With PBEsol, we obtain for the (110) face of Ti3FeIr2 [P4/mmm, #123] (d_slab = 8.2 Å) a density of states within about 0.2 eV of the Fermi energy of 0.764 states/eV per atom, a spin polarization ratio near the Fermi energy of -12.80 % and a maximum atom-resolved spin moment of 0.815 Bohr magnetons. Calculations on the (100) face of Sc3SiN [P4/mbm, #127] (d_slab = 9.1 Å) with PBEsol yield a density of states within about 0.2 eV of the Fermi energy of 0.906 states/eV per atom. With PBEsol, we obtain for the (110) face of ScPt2Si [Cmcm, #63] (d_slab = 6.9 Å) a density of states within about 0.2 eV of the Fermi energy of 0.581 states/eV per atom. Calculations on the (11-20) surface of Mg2Pd3Sn2 [R3m] (4.5 Å film) with r2SCAN yield a density of states within about 0.2 eV of the Fermi energy of 0.431 states/eV per atom. With HISS, we obtain for the (110) face of Rh2CuAl3 [P4/mmm, #123] (d_slab = 8.3 Å) a density of states within about 0.2 eV of the Fermi energy of 0.347 states/eV per atom. With LDA, we obtain for Ti4GaC2S [P-6m2, #187] a density of states within about 0.2 eV of the Fermi energy of 0.293 states/eV per atom. With HSEsol, we obtain for the (11-20) surface of RhCoPt2 [R-3m] (8.1 Å film) a density of states within about 0.2 eV of the Fermi energy of 0.387 states/eV per atom, a spin polarization ratio near the Fermi energy of -45.50 % and a maximum atom-resolved spin moment of 2.366 Bohr magnetons. With MS-B86bl, we obtain for the (100) face of La2AgGa2 [P4/mbm, #127] (d_slab = 7.1 Å) a density of states within about 0.2 eV of the Fermi energy of 1.111 states/eV per atom. With PBEsol, we obtain for La2AlSi [Pmc2_1, #26] a density of states within about 0.2 eV of the Fermi energy of 0.988 states/eV per atom, a modulus of rigidity (Hill average) of 30.61 GPa, a modulus of elasticity (Hill average) of 78.55 GPa, a Poisson's ratio from the Hill-averaged bulk and shear moduli of 0.283, a longitudinal acoustic velocity (polycrystalline average) of 4.392 km s⁻¹ and a S-wave velocity of the polycrystalline material of 2.416 km s⁻¹. Calculations on the (100) face of CaPdNiP2 [I-4m2, #119] (d_slab = 6.0 Å) with HSE06 yield a density of states within about 0.2 eV of the Fermi energy of 0.277 states/eV per atom. Calculations on the (110) surface of V8Ru [I4/mmm] (6.3 Å film) with r2SCAN+SOC (remark: doubtful) yield a density of states within about 0.2 eV of the Fermi energy of 1.297 states/eV per atom. With BEEF-vdW, we obtain for the (11-20) face of AuInBi [P3m1, #156] (d_slab = 9.4 Å) (remark: doubtful) a density of states within about 0.2 eV of the Fermi energy of 0.417 states/eV per atom.